First-principles data

When ReNbMo2S8 [P-6m2, #187] is calculated with DFT (PBE) (remark: doubtful: it includes the strain energy of another functional's geometry), the formation energy is -0.8 eV atom⁻¹.

We ran PBE+D3(BJ) on TaMoS2Se2 [P3m1, #156] and found that its formation energy is -0.9 eV atom⁻¹.